Simulation summary

Mg4VO5 (space group C2/m, No. 12), (31-2) slab, on: cation by r2SCAN+U => adsorption energy of H2O on a metal or metalloid ion -0.67 eV, adsorption energy of NH3 on a metal or metalloid ion -0.75 eV, adsorption energy of H2O on a metal or metalloid ion less that of NH3 0.08 eV
ZnMo2O4 (space group Fd-3m, No. 227), (111) slab by r2SCAN+U (remark: with the H2O split) => adsorption energy of H2O on a metal or metalloid ion -1.87 eV, adsorption energy of H2O on a metal or metalloid ion less that of NH3 -0.15 eV
CaV4O8 (space group Cm, No. 8), (010) slab by r2SCAN+U => adsorption energy of H2O on a metal or metalloid ion -1.39 eV, adsorption energy of NH3 on a metal or metalloid ion -1.46 eV, adsorption energy of H2O on a metal or metalloid ion less that of NH3 0.07 eV
Mn3WO6 (space group R-3), (11-20) surface by r2SCAN+U (remark: with the H2O split) => adsorption energy of H2O on a metal or metalloid ion -1.74 eV
Li3Fe2CrO6 (space group C2/m, No. 12), (100) slab by r2SCAN => adsorption energy of H2O on a metal or metalloid ion -0.47 eV, adsorption energy of CO on a metal or metalloid ion -0.22 eV, adsorption energy of CO on a metal or metalloid ion less that of H2O 0.25 eV
CdAs2O6 (cadmium metaarsenate) (space group P-31m, No. 162), (10-12) slab by r2SCAN => adsorption energy of H2O on a metal or metalloid ion -1.07 eV, adsorption energy of CO on a metal or metalloid ion -0.52 eV, adsorption energy of CO on a metal or metalloid ion less that of H2O 0.55 eV
CaV4O10 (space group P-1), (001) surface by r2SCAN+U => adsorption energy of H2O on a metal or metalloid ion -0.55 eV, adsorption energy of NH3 on a metal or metalloid ion -0.55 eV, adsorption energy of H2O on a metal or metalloid ion less that of NH3 0.00 eV
orthorhombic perovskite ScVO3, (121) slab by r2SCAN+U (remark: with the H2O split) => adsorption energy of H2O on a metal or metalloid ion -1.58 eV, adsorption energy of CO on a metal or metalloid ion less that of H2O 0.75 eV
CsCoO2 (space group Cmce), (010) surface by r2SCAN+U => adsorption energy of H2O on a metal or metalloid ion -0.82 eV, adsorption energy of NH3 on a metal or metalloid ion -0.41 eV, adsorption energy of H2O on a metal or metalloid ion less that of NH3 -0.41 eV
NaV2O4 (space group Pmmn, No. 59), (010) slab by r2SCAN+U => adsorption energy of H2O on a metal or metalloid ion -1.10 eV, adsorption energy of NH3 on a metal or metalloid ion -0.82 eV, adsorption energy of H2O on a metal or metalloid ion less that of NH3 -0.28 eV
SrTeO4 (strontium tellurate) (space group Pbcn, No. 60), (111) slab by r2SCAN => adsorption energy of H2O on a metal or metalloid ion -1.04 eV, adsorption energy of CO on a metal or metalloid ion -0.30 eV, adsorption energy of CO on a metal or metalloid ion less that of H2O 0.74 eV